## ordered Zr0.5Hf0.5Si [Pmmm]
DFT (PBE) results
formation energy from the elements: -0.50 eV per atom

## InScO3 [R32]
DFT (PBE) results
electron effective mass: 0.35 m0

## WMo2ReS8 [Pmm2], under uniaxial strain of +0.75% in the [001] direction
PBE+D3(BJ) results
E_strain: 0.540 meV/atom
longitudinal stress in uniaxial tension (+) or compression (−): 1.371 GPa

## LaCuOSe [P4/nmm], under uniaxial strain of +2% in the [100] direction, other dimensions fixed
MACE-MPA-0+D3(BJ) (machine-learned potential) results
E_strain: 3.469 meV/atom
longitudinal stress in uniaxial tension (+) or compression (−): 3.083 GPa